Calculations on Lu(OH)3 (P1) with hybrid DFT (HSE06) yield a calculated least direct gap of 6.55 eV.

With DFT (r2SCAN), we obtain for LaGdAu2Ge2 (lanthanum gadolinium gold germanide) (P3m1) a density of 10.20 g/cm³, a cohesive energy of 4.69 eV/atom and a states at Fermi level of 0.157 per eV per atom.

Calculations on Na2CoS2 (P42/nmc) with r2SCAN+rVV10 yield a volume of 20.2 Å³/atom.

With DFT (r2SCAN), we obtain for ErWSi3 (P63/mmc) a volume of 17.2 Å³/atom.

With hybrid DFT (HSE06), we obtain for LaYAg2Te4 (lanthanum yttrium silver telluride) (P-3m1) a calculated least direct gap of 1.49 eV.

Calculations on CePd6Sb (cerium palladium antimonide) (Fm-3m) with DFT (r2SCAN) (remark: the magnetic order is undecided) yield a largest atomic moment of 0.62 μB and a magnetisation of 0.05 T.

Calculations on the Ti-Ta-Nb compound TiTaNb2 (Fm-3m) with DFT (PBE) yield a density of 9.62 g/cm³, an energy above competing phases of 40 meV/atom, a cohesive energy of 6.81 eV/atom and a states at Fermi level of 2.00 per eV per atom.

With r2SCAN+rVV10, we obtain for K2Mg2W2O9 (potassium magnesium tungsten oxide) (P321) a magnetic moment of 0.00 μB/atom.